Simulation summary

crystal, symmetry, system, method, remark, weakest principal component of the scandium-45 hyperfine interaction [MHz], principal ⁴⁵Sc hyperfine coupling constant (second largest in magnitude) [MHz], largest-magnitude principal value of the ⁴⁵Sc hyperfine tensor [MHz], core spin-polarisation part of the isotropic HFCC of scandium-45 [MHz]
wurtzite gallium nitride, -, "scandium on the gallium site adjacent to lithium on the gallium site (Sc_Ga–Li_Ga), charge 0, spin 1, about Cs symmetry, nucleus: Sc with 4 N at 2.02 to 2.11 Å, part of the defect, 4.61 Å from the atom with the most spin", HSE, transition-metal guests' couplings missed their lab check, 0.34, 0.36, 4.08, -0.43
monoclinic zirconium dioxide, P2₁/c, "scandium on the zirconium site (Sc_Zr), charge 0, spin 1/2, about C1 symmetry, nucleus: Sc with 7 O at 2.06 to 2.35 Å, part of the defect, 2.2 Å from the atom with the most spin", HSE, "transition-metal guests' couplings missed their lab check; a lower, rearranged state exists", -11.6, -12.1, -12.7, 1.25